r2SCAN+rVV10 gives the reaction B-O + H2 → B-H + H-O of one molecule with one B-O bond in borosilicate glass with an atomic ratio B:Si = 4:15 (modeled as Si30B8O72) (reactant complex at one typical site, bond length 1.37 Å, attacked B bound to 3 O, leaving O bound to 1 B and 1 Si with a bond angle of 118°) (remark: the glass is a bond-switching model) a distance of the departing oxygen atom from the attacked boron atom of 1.36 angstrom, a r(B_attacked–H_mol) for the molecule's attacking atom of 3.58 angstrom, an interatomic distance between the reacting molecule's attacking H and the migrating H of 0.74 angstrom and a distance between the leaving O and the transferred H of 3.25 angstrom.